DFT results

We ran a photodiode's simulation (drift-diffusion, with HSE06's gap and carriers and r2SCAN+rVV10's spectrum) on As4 Ru1 [P-1, #2] (wavelength: 980, thickness: 1000, diameter: 20, bias: 1, gap: HSE06, bands: hse06) and found that its quantum efficiency at 980 nm is 0.00 % and its bandwidth-efficiency product is 0.00 GHz.